η-AuSn4 in Ccce, #68, (001) face, thickness t = 9.8 Å by MACE-MPA-0 (machine-learned potential) -> surface energy per unit area 0.39 J m-2
B33 ZrNi, (001) face, thickness t = 6.0 Å by DFT-PBEsol -> work function 3.91 eV
WMoS3Se in P3m1, #156, neutral Mo on the W site, 24 atoms per supercell by PBE+D3(BJ) -> average outward displacement of the defect's nearest neighbors -0.003 Å, largest displacement of a host atom 0.006 Å
HfSn3Se2S6 in C2/m, #12 by r2SCAN+D3(BJ) -> ρ_calc 5.142 g cm⁻³, mean nearest-neighbor separation 2.581 Å, lattice constant a 12.81 Å, lattice constant b 7.381 Å, unit-cell parameter c 6.043 Å, conventional unit-cell parameter β 90.48 deg
Ge6TeS5, freestanding sheet by DFT-PBE -> CBM depth below vacuum 3.34 eV
zinc-blende aluminum monophosphide in F-43m, #216, (110) face, thickness t = 11.6 Å by DFT-PBEsol -> mean nearest-neighbor separation 2.344 Å, vertical distance between the film's topmost and bottommost nuclei 10.05 Å, minimum nearest-neighbour distance 2.322 Å
RhTe in P63/mmc, neutral Rh vacancy, 32-atom cell by DFT-PBE -> density of states within about 0.4 eV of the Fermi energy 0.632 states/eV per atom
CaCdF4 in R-3m, (11-20) surface, 3.8 Å film by HSE06@PBE -> theoretical band gap Eg 6.48 eV
MoReS4 in Pm, #6, freestanding sheet, layer count 2 by r2SCAN+rVV10 -> cleavage energy Ecl 0.42 J m-2
HfZrTiN3 in P3m1, #156, Sn replacing Hf, 1/4 substitution by PET-OMat-S (machine-learned potential) -> substitutional energy 6.37 eV
InLiO in Cmmm, #65, biaxially strained by -0.8% in the ordered crystal's own (110) plane by DFT (LDA) -> lattice constant a 4.112 Å, lattice constant b 4.181 Å, unit-cell parameter c 4.388 Å
NaBiO2 in C2/c, (001) surface, 7.2 Å film by DFT-PBE -> ionization potential (IP) 4.37 eV
Ti2PtNiSi2 in P2_1/m, #11 by DFT-PBE -> density of states within about 0.4 eV of the Fermi energy 0.511 states/eV per atom
YScAlN3 in P3m1, neutral N vacancy (next to 3 Sc and 3 Y), 24-atom cell, from the pure elements by MACE-MPA-0+D3(BJ) (machine-learned potential) -> E_f 3.82 eV
ZrGeTe4 in Cmc2_1, #36, freestanding sheet, layer count 2 by PBE+D3(BJ) -> ionization potential (IP) 4.61 eV
NbWSe3Te in P3m1, #156, neutral Se vacancy defect (site 2 of 3), vs. pure elements, 24 atoms/cell by rVV10 -> E_f 2.36 eV